Simulation summary

thermal ALD of rhodium on Rh(111) with RhCp(CO)2 as the precursor and (CH3)2NNH2 as the co-reactant, doses: 10 Pa for 2 s then 100 Pa for 10 s, with 5 s purges by a mean-field microkinetic model on rev-vdW-DF2 (worse than guessing on published processes) (remark: this model missed its lab check; the model has no sink for the precursor's carbon, so any that stays limits growth; no growth of Rh, with solid C favoured; that may be false, as this functional puts deposition too far uphill) → net Rh growth per cycle at 200 °C 0.00 atoms/nm², net Rh growth per cycle at 300 °C 0.00 atoms/nm², net Rh growth per cycle at 400 °C 0.14 atoms/nm²